First-principles data

Crystal; Space group; System; Method; Remark; Effective activation energy for Pt-vacancy-mediated diffusion in the basal plane at 300 °C (formation + migration) [eV]; Effective activation energy for divacancy-mediated diffusion in the basal plane at 300 °C (formation + migration) [eV]; Q_eff (E_f + Em) for diffusion via Pt interstitials, ⊥ c, 300 °C [eV]; Q_eff (E_f + Em) for diffusion via Si interstitials, ⊥ c, 300 °C [eV]
Pt₂Si; I4/mmm; off-stoichiometric, +0.2 at.% Pt; RPBE + dilute-defect thermodynamics; the same calculation in r2SCAN missed its lab check on diffusion in compounds; 2.67; 2.49; 2.85; 4.87